According to HSE06, tetragonal Cu4ZrS4 (No. 121) has a computed band gap of 2.78 eV.
At the r²SCAN level, rhombohedral Zn15SnGe16O48 (0001) (No. 146) shows a surface energy of 0.28 J/m².
At the r²SCAN level, Sr2SiS4 (Pnma) shows a net moment of 0.00 μB per atom.
At the HSE06 level, hexagonal LuTaN2 (No. 194) shows a computed least direct gap of 0.70 eV and a computed band gap with spin-orbit coupling of 0.13 eV.